{"compound": "amorphous gallium-zinc oxide (1:1 Ga:Zn)", "system": "H atom (neighbours Zn at 1.58 Å (which has 3 O), Zn at 1.71 Å (4 O); nearest O at 2.51 and 2.73 Å) at an O vacancy holding one H (charge 0; as H on metal; the missing O was bonded to 1 Ga and 2 Zn; nearest metals Zn at 1.5 Å, Zn at 2.1 Å, Ga at 2.7 Å, Ga at 3.0 Å and Ga at 3.4 Å)", "method": "LAK on r2SCAN geometries", "remark": "not checked against measurements; a learned potential made the glass; this form is never the stable one in HSE06", "Fermi contact term of the ¹H hyperfine interaction [MHz]": 9.9, "smallest-magnitude principal value of the ¹H hyperfine tensor [MHz]": 8.7, "principal ¹H hyperfine coupling constant of intermediate magnitude [MHz]": 9.2, "A_max(¹H) (hyperfine principal value of largest magnitude) [MHz]": 11.8}
{"compound": "adsorbed C₂H₆ on bare Rh(111)", "system": "molecular adsorbate, areal density 1.01 nm⁻²", "method": "r2SCAN+rVV10", "shortest bond from adsorbate H to surface Rh [Å]": 2.24, "largest change in C-H bond length on adsorption [Å]": 0.018, "largest change in carbon-carbon bond length on adsorption [Å]": -0.006}
{"compound": "interstitial O in amorphous In-Zn oxide (In:Zn = 1:2)", "system": "at a site where it rests at charge 0 as a peroxide ion, with O bonded to Zn at 2.00 Å, Zn at 2.07 Å, In at 2.24 Å, and O bonded to In at 2.19 Å, In at 2.51 Å", "method": "r2SCAN meta-GGA", "remark": "a learned potential made the glass; not checked against measurements, and a related check on crystals missed; one site in one model", "E(0/-2) - E_VBM [eV]": 0.47}
{"compound": "intermediate formed during Si–N scission of the SiCN model cluster Si(CH₃)(OH)₂-NHSiH₃ by aqueous HF", "system": "3 further explicit waters, etchant at 1 mol/L, associative path; at this point: adduct", "method": "B3LYP-D4/C-PCM", "Si–N distance to the leaving group [Å]": 2.086, "new Si–F bond length [Å]": 1.714, "angle between the newly formed bond and the leaving-group bond [degrees]": 174}
{"compound": "gaseous TiCp(NH2)", "system": "name: amido(cyclopentadienyl)titanium", "method": "PBE0-D3(BJ)//ωB97X-D3(BJ)", "remark": "not checked against measurements; a ground state's spin is unsure; more diffuse functions might bind the anion more; the ion is at best metastable", "adiabatic electron affinity (AEA) [eV]": 0.00, "VDE (anion) [eV]": 0.10}
{"compound": "initially bare Ag(100), after adsorbing 9.0 Cl per nm²", "system": "reaction 1/2 Cl2(g) → Cl(surface), 1.33 nm² cell", "method": "r2SCAN+rVV10", "remark": "this method missed its lab check; a rebuilt layer, which a real surface needn't reach", "avg. reaction energy, zero to current coverage [eV]": -1.76, "avg. reaction energy, initial coverage 6.0 nm⁻², final coverage as stated [eV]": -1.02}
{"compound": "the gas-phase dissociative ionization e⁻ + GeH2(SMe2) → GeH(SMe2)⁺ + H + 2 e⁻", "method": "PBE0-D3(BJ)//ωB97X-D3(BJ)", "remark": "not checked against measurements", "minimum energy thermochemically required for the reaction at 0 K [eV]": 9.11}
{"compound": "low-cristobalite SiO₂ (101) facet terminated by single silanols at 4.9/nm²", "system": "N atom (in C4H13N2Sn; bonded to 2 C and Sn; accepting an H bond from O; one of 2 alike) of the adsorbed product of the step O-Sn(NMe2)3* → O-SnH(NMe2)2* + MeN=CH2 (earlier: Sn(NMe2)4 binds at O-H and loses NMe2 as HNMe2), adsorbate coverage of 0.61 per nm²", "method": "PBEsol ΔSCF on r2SCAN+rVV10 geometries", "remark": "its lab check passed, but had no case like this; the product may have lower forms", "N 1s XPS binding energy referred to the vacuum level of the surface before adsorption and calibrated to a single measured peak [eV]": 404.66}
{"compound": "cubic CaCu₄In", "space_group": "No. 216", "method": "RPBE + Boltzmann transport", "remark": "the same calculation in r2SCAN missed its lab check", "electron mean free path λ at 295 K, from the ρλ product and the phonon-limited resistivity [nm]": 7.87, "electronic mean free path at 295 K, weighted by contribution to the current [nm]": 8.92}
{"compound": "the reaction CH3CH(CH3)CH3* → CH3CH(CH2)CH3* + H* on Al/Ir-terminated IrAl(110)", "method": "RPBE//rev-vdW-DF2", "remark": "not checked against measurements", "reaction energy with each species adsorbed separately [eV]": 0.25}
{"compound": "gaseous [AlI3]2", "system": "name: aluminium triiodide dimer", "method": "ωB97X-D3(BJ)", "Al–Al separation [Å]": 3.383, "shortest d(Al–I) [Å]": 2.438}
{"compound": "amorphous In-Ga-Zn oxide (In:Ga:Zn = 4:2:3)", "system": "In atom (bonded to 5 O; 3.66 Å from the defect) at interstitial H (charge +1; as a hydroxyl; nearest metals Ga at 2.4 Å, In at 2.7 Å, Ga at 2.8 Å, In at 2.8 Å and In at 2.8 Å)", "method": "r2SCAN meta-GGA", "remark": "not checked against measurements; a learned potential made the glass; without the cell's charged background, about 0.2 eV higher per unit of positive charge; with the core hole its sign may differ", "In 1s BE shift (initial state only) vs. mean In BE of the defect-free film [eV]": -0.04, "In 1s binding energy shift in the initial-state approximation, relative to the same atom without the defect [eV]": 0.05}